First-principles data

compound, system, functional, remark, "valence-band-edge shift from the wurtzite phase, referenced to the anions [eV]", "conduction-band offset relative to the wurtzite phase, aligned at the anions [eV]"
rock salt AlN with Mg on 16.7% of the cation sites and Sn on 16.7% of the cation sites, "stress-free, one quasi-random Al32Mg8Sn8N48 cell", HSE06 on r2SCAN+rVV10 geometries, not checked against measurements, -0.11, 1.31
Be/Sn co-doped rocksalt AlN with 8.33% Be and 8.33% Sn on the cation sites, "0 GPa, Al40Be4Sn4N48 quasirandom supercell, single configuration", HSE06 on r2SCAN+rVV10 geometries, not checked against measurements, 0.50, 1.31
Zn/Hf co-doped rocksalt Al0.75Sc0.25N with 2.08% Zn and 2.08% Hf on the cation sites, "0 GPa, Al34Sc12HfZnN48 quasirandom supercell, single configuration", HSE06 on r2SCAN+rVV10 geometries, not checked against measurements, 0.88, -0.94
"layered hexagonal GaN alloyed with Li and Ti (2.08% and 4.17% of the cation sublattice, respectively), flat layers imposed", "0 GPa, Ga45Ti2LiN48 quasirandom supercell, single configuration", HSE06 on r2SCAN+rVV10 geometries, not checked against measurements, 0.15, 0.00